r2SCAN with HSE06 band edges + a polaron self-interaction correction gives Si-site Sc (ScSi) in Si₂CN₄ [Aea2] (remark: such peaks were too low in GaN; this method missed its lab check on levels) a photoluminescence peak energy for radiative recombination of a conduction-band electron with the defect in charge state 0 of 3.74 eV.